First-principles data

crystal	space group	case	method	result
2H-ZnS	-	-1.6% uniaxial strain along [11-20]	optB88-vdW	energy relative to the unstrained structure 1.523 meV per atom; uniaxial stress (tension positive) -1.373 GPa
β-Sn	No. 141	-2% biaxial strain in the (110) plane	PET-OMAD-S (machine-learned potential)	energy relative to the unstrained structure 5.936 meV per atom; average of the two in-plane principal stresses (tension taken as positive) -1.835 GPa
SnPb<sub>4</sub>SeTe<sub>4</sub>	No. 12	-1% uniaxial strain along [001]	r2SCAN meta-GGA	energy relative to the unstrained structure 0.452 meV per atom; uniaxial stress (tension positive) -0.428 GPa
scandium indium aluminum nitride (Sc<sub>2</sub>InAlN<sub>4</sub>)	No. 6	-1% uniaxial strain along [010]	MACE-MPA-0 (machine-learned potential)	energy relative to the unstrained structure 0.598 meV per atom; uniaxial stress (tension positive) -1.430 GPa
Ga2AlBP4	P3m1	+3% biaxial strain in the (10-10) plane	WC	energy relative to the unstrained structure 20.67 meV per atom; average of the two in-plane principal stresses (tension taken as positive) 5.855 GPa
MgZnSSe	No. 160	+1.5% biaxial strain in the (10-10) plane	DFT (PBEsol)	energy relative to the unstrained structure 3.033 meV per atom; average of the two in-plane principal stresses (tension taken as positive) 1.430 GPa
barium calcium fluoride (BaCaF<sub>2</sub>)	No. 166	-0.8% uniaxial strain along [11-20]	DFT (PBEsol)	energy relative to the unstrained structure 0.231 meV per atom; uniaxial stress (tension positive) -0.346 GPa
NaGaO2	I-42d	-3% biaxial strain in the (100) plane	DFT (PBEsol)	energy relative to the unstrained structure 9.809 meV per atom; average of the two in-plane principal stresses (tension taken as positive) -4.205 GPa
silver mercury indium selenide (AgHg<sub>2</sub>InSe<sub>4</sub>)	No. 121	-2% biaxial strain in the (001) plane	DFT-LDA	energy relative to the unstrained structure 3.001 meV per atom; average of the two in-plane principal stresses (tension taken as positive) -0.856 GPa
cobalt boride (CoB)	No. 62	+4.5% shear strain between [001] and [010]	HISS	energy relative to the unstrained structure 12.10 meV per atom; stress in shear 11.80 GPa
cubic ZnO<sub>2</sub>	-	+1% biaxial strain in the (001) plane	AM05	energy relative to the unstrained structure 1.577 meV per atom; average of the two in-plane principal stresses (tension taken as positive) 2.448 GPa
aluminum phosphide (AlP)	No. 136	+3% uniaxial strain along [001], other dimensions held	PET-OMAD-S (machine-learned potential)	energy relative to the unstrained structure 8.773 meV per atom; uniaxial stress (tension positive) 4.324 GPa
Rb<sub>4</sub>ClBr<sub>3</sub>	No. 221	+2.4% uniaxial strain along [110], other dimensions held	DFT (PBEsol)	energy relative to the unstrained structure 1.576 meV per atom; uniaxial stress (tension positive) 0.528 GPa
Ba<sub>4</sub>SeTe<sub>3</sub>	No. 47	-0.8% biaxial strain in the (001) plane	DFT-LDA	energy relative to the unstrained structure 1.298 meV per atom; average of the two in-plane principal stresses (tension taken as positive) -0.565 GPa
Pb<sub>3</sub>Sn<sub>2</sub>S<sub>4</sub>Se	No. 160	+1.6% biaxial strain in the (0001) plane, other dimensions held	r2SCAN meta-GGA	energy relative to the unstrained structure 6.966 meV per atom; average of the two in-plane principal stresses (tension taken as positive) 2.098 GPa
inverse perovskite Ca<sub>3</sub>SnO	-	+1.5% biaxial strain in the (111) plane, other dimensions held	CHGNet 0.3.0 (machine-learned potential)	energy relative to the unstrained structure 4.929 meV per atom; average of the two in-plane principal stresses (tension taken as positive) 2.215 GPa
Hf3ZrTi2Au3Cu3	Cmm2	-1.2% uniaxial strain along [001]	CHGNet 0.3.0 (machine-learned potential)	energy relative to the unstrained structure 0.390 meV per atom; uniaxial stress (tension positive) -0.609 GPa
strontium magnesium selenide (SrMgSe<sub>2</sub>)	No. 166	+1.5% biaxial strain in the (0001) plane	PET-OMat-S (machine-learned potential)	energy relative to the unstrained structure 3.284 meV per atom; average of the two in-plane principal stresses (tension taken as positive) 1.362 GPa
RbMgH2F	P4/mmm	+0.75% uniaxial strain along [110]	PBEsol+D4	energy relative to the unstrained structure 0.199 meV per atom; uniaxial stress (tension positive) 0.632 GPa
K<sub>2</sub>YO<sub>6</sub>I	No. 225	+3% biaxial strain in the (001) plane	DFT (PBEsol)	energy relative to the unstrained structure 20.27 meV per atom; average of the two in-plane principal stresses (tension taken as positive) 7.438 GPa
Pd<sub>2</sub>Cl<sub>5</sub>F<sub>3</sub>	No. 8	-3.6% biaxial strain in the (001) plane	WC	energy relative to the unstrained structure 11.29 meV per atom; average of the two in-plane principal stresses (tension taken as positive) -2.818 GPa
Mg3N2	R-3c	-1% uniaxial strain along [0001]	DFT (PBEsol)	energy relative to the unstrained structure 0.690 meV per atom; uniaxial stress (tension positive) -1.754 GPa
B4 MgSe	-	+2.25% uniaxial strain along [1-100]	DFT-LDA	energy relative to the unstrained structure 1.634 meV per atom; uniaxial stress (tension positive) 0.986 GPa
CdIn4P4Se	R3m	+1.2% shear strain between [1-100] and [11-20]	r2SCAN meta-GGA	energy relative to the unstrained structure 0.398 meV per atom; stress in shear 0.404 GPa
Mg2CuAlSe4	I-42m	-1.5% biaxial strain in the (100) plane	DFT (PBEsol)	energy relative to the unstrained structure 1.941 meV per atom; average of the two in-plane principal stresses (tension taken as positive) -0.886 GPa
sodium silver gold fluoride (Na<sub>3</sub>Ag<sub>2</sub>AuF<sub>6</sub>)	No. 12	+0.8% biaxial strain in the (001) plane	rev-vdW-DF2	energy relative to the unstrained structure 0.349 meV per atom; average of the two in-plane principal stresses (tension taken as positive) 0.315 GPa
Al<sub>2</sub>SSe<sub>2</sub>	No. 9	-2% biaxial strain in the (010) plane	PET-MAD-S 1.6 (machine-learned potential)	energy relative to the unstrained structure 4.877 meV per atom; average of the two in-plane principal stresses (tension taken as positive) -1.642 GPa
SiGe<sub>9</sub>	No. 119	+1.6% uniaxial strain along [110], other dimensions held	GFN1-xTB (tight binding)	energy relative to the unstrained structure 2.005 meV per atom; uniaxial stress (tension positive) 1.654 GPa
spinel ZnGa<sub>2</sub>O<sub>4</sub>	No. 227	+3% uniaxial strain along [110]	SevenNet-0+D3(BJ) (machine-learned potential)	energy relative to the unstrained structure 5.103 meV per atom; uniaxial stress (tension positive) 5.107 GPa
SrLi<sub>2</sub>GeS<sub>2</sub>Se<sub>2</sub>	No. 5	-1% biaxial strain in the (001) plane	MS0	energy relative to the unstrained structure 1.588 meV per atom; average of the two in-plane principal stresses (tension taken as positive) -0.945 GPa
scandium aluminum nitride (ScAlN<sub>2</sub>)	No. 123	+1.2% biaxial strain in the (001) plane	r2SCAN meta-GGA	energy relative to the unstrained structure 3.770 meV per atom; average of the two in-plane principal stresses (tension taken as positive) 5.140 GPa
In4NAs3	R3m	-1.6% biaxial strain in the (0001) plane	PET-OMat-S (machine-learned potential)	energy relative to the unstrained structure 4.628 meV per atom; average of the two in-plane principal stresses (tension taken as positive) -1.777 GPa